Computed values

According to r2SCAN, CrSn₆Ge₆Te₁₃(314̄2) surface (R3, No. 146) has a ΔE_H* (r2SCAN) of 0.34 eV, a ΔE_CO* (r2SCAN) of -0.77 eV and a difference in adsorption energy (H minus CO) at the r2SCAN level of 1.10 eV.
At the r2SCAN level, CsSc4Ir2Sn2 (P4/mmm) shows a heat of formation of -0.63 eV per atom.
At the r2SCAN level, Tl₂Ir₂O₇ pyrochlore(110) surface shows a γ_surf of 1.28 J/m².
According to DD-r2SCANH with spin-orbit coupling, Tl₄TiO₄ (I4̄, No. 82) has a DD-r²SCANH Eg(min. direct) − Eg(fundamental) of 0.06 eV.
At the r2SCAN+rVV10 level, Ac₂AsP (P6₃/mmc, No. 194) (elements: metals) (remark: another defect is cheaper) shows a formation energy of the most stable exchange antisite pair of 8.78 eV.
According to r2SCAN+rVV10, CdBe₄Te₅ (P2₁, No. 4) has a compression modulus of 56 GPa.
At the r2SCAN level, LiMgBeAl₂PTe₄ (P2₁, No. 4) shows a density ρ of 3.96 g/cc, a formation energy with respect to competing phases of 52 meV atom⁻¹ and a crystal binding energy relative to isolated atoms of 3.42 eV per atom.
At the r2SCAN+rVV10 level, the (113) surface of RhPdAuIn2 (Amm2) shows a γ_surf of 1.32 J/m².
At the r2SCAN+rVV10 level, BaCrP (P4/nmm, No. 129) shows a compression modulus of 24 GPa.
At the r2SCAN level, Fe₂PtSi (F4̄3m, No. 216) shows an atomic volume of 12.7 Å3/atom.
At the r2SCAN level, Co₃RuPd₂ (P4/mmm, No. 123) shows a density ρ of 10.46 g/cc, a formation energy with respect to competing phases of 139 meV atom⁻¹, a crystal binding energy relative to isolated atoms of 4.65 eV per atom and an electronic density of states at the Fermi level N(EF) of 0.81 per eV per atom.
At the r2SCAN level, SrAlTaO5 (C2/c) shows a modulus of rigidity (G) of 64 GPa and an E of 164 GPa.
At the r2SCAN level, the (111) surface of Cu2NiAl (P4/mmm) (slab: large) shows a ΔE_H* (r2SCAN) of -0.52 eV, a ΔE_CH₃* (r2SCAN) of 0.73 eV and a difference in adsorption energy (H minus CH₃) at the r2SCAN level of -1.25 eV.
According to r2SCAN+rVV10, RbBiSe2 (R-3m) has a density ρ of 5.94 g/cc, a formation energy with respect to competing phases of -43 meV atom⁻¹ and a crystal binding energy relative to isolated atoms of 3.10 eV per atom.
At the r2SCAN level, La₂RhTaO₇(011) surface (Imma, No. 74) shows a γ_surf of 1.27 J/m².
According to r2SCAN+rVV10, Ba₄GeTe₂ (I4̄2d, No. 122) has a density ρ of 5.30 g/cc, a formation energy with respect to competing phases of 13 meV atom⁻¹ and a crystal binding energy relative to isolated atoms of 4.03 eV per atom.
According to r2SCAN, GeSiS₄ (I4̄, No. 82) has a calculated bandgap of 2.79 eV.
According to r2SCAN+rVV10, La₃ZrSb₅ (P6₃/mcm, No. 193) has a heat of formation of -1.25 eV per atom.
At the r2SCAN+rVV10 level, Li₄Mg₃Zn₉In₄S₂₀ (P1, No. 1) shows a heat of formation of -1.11 eV per atom.
At the r2SCAN level, TaNi4Zn (F-43m) shows a heat of formation of -0.22 eV per atom.
According to r2SCAN+U, Tm2V2O7 (P-1) has a compression modulus of 123 GPa.
At the r2SCAN level, fluorite-type AuAl₂(100) surface shows a γ_surf of 1.58 J/m².
At the r2SCAN level, Ti₂₄Ge₅N₂₁ (P3m1, No. 156) shows an atomic volume of 10.6 Å3/atom.
At the r2SCAN level, Zn₃AsTe₂(110) surface (Cc, No. 9) shows a γ_surf of 0.33 J/m².
According to r2SCAN, the (0001) surface of CoSn (P6/mmm) (slab: large) has a ΔE_F* (r2SCAN) of -1.03 eV.
According to r2SCAN, KAuIn₃Pb (Cmcm, No. 63) has an atomic volume of 27.0 Å3/atom.
According to r2SCAN, VMoC₂ (R3̄m, No. 166) has a heat of formation of -0.20 eV per atom.
According to r2SCAN+rVV10, CeZnAsN (P4/nmm, No. 129) has a magnetization M of 0.00 μB/atom.
At the PBEsol level, Sc₃As₂Se (Immm, No. 71) shows a magnetization M of 0.00 μB/atom.
According to r2SCAN+rVV10, InNbMoO₇ (P3̄, No. 147) has a density ρ of 4.99 g/cc, a formation energy with respect to competing phases of 89 meV atom⁻¹ and a crystal binding energy relative to isolated atoms of 5.82 eV per atom.
According to r2SCANh, Y₆Al₁₁GeN₁₈ (P1, No. 1) has a magnetization M of 0.00 μB/atom.
At the the study of doping limits (r2SCAN, against HSE06's band edges) level, Cu₃MgCdIn₃Si₄S₁₆ (P4̄, No. 81) shows an n-type doping limit below the conduction band minimum of 1.11 eV, a p-type pinning level E_pin − E_VBM of 0.94 eV and a lesser of the p-type doping limit above EV and the n-type doping limit below EC of 0.94 eV.